DFT results

## the reaction PtF3* → PtF2* + F* on Si-terminated PtSi(011) (axes b < a < c)
optB88-vdW//rev-vdW-DF2 results
remark: the same calculation in rev-vdW-DF2 missed its lab check
intrinsic activation energy of the surface step, from the adsorbed reactant: 0.00 eV

## elementary step SiH4* → SiH3* + H* on Cl-covered Rh(111) with 7.0 preadsorbed Cl atoms per nm², in-plane cell area 1.01 nm²
harmonic transition-state theory on r²SCAN+rVV10//rev-vdW-DF2 results
remark: the same calculation in rev-vdW-DF2 missed its lab check on clean surfaces' barriers; an adsorbed state may be short-lived; the slab's lower magnetic state isn't used
lg(k_rev/s⁻¹) at 300 °C, site-normalised, unit coverages: 11.3

## reaction H2* + F* → HF* + H* on Mo(110) precovered with 8.0 O per nm², in-plane cell area 1.12 nm²
optB88-vdW//rev-vdW-DF2 results
remark: not checked against measurements
reaction energy with each species adsorbed separately: 0.47 eV

## non-crystalline In–Ga–Zn oxide with [In]:[Ga]:[Zn] = 1:2:1, O atom (bonded to 1 In and 2 Ga; 2.95 Å from the defect) at an O vacancy holding one H (charge -1; as H on metal; the missing O was bonded to 3 In and 1 Ga; nearest metals Ga at 2.3 Å, In at 2.3 Å, In at 2.4 Å, In at 2.5 Å and Zn at 3.1 Å)
LAK on r²SCAN geometries results
remark: such values missed their lab check; a learned potential made the glass; it may ionize in a larger cell; metals trap two of the electrons, and in HSE06 such forms are almost never as stable as charge +1; includes a lasting rearrangement of the glass
NQCC C_Q for ¹⁷O: 4.75 MHz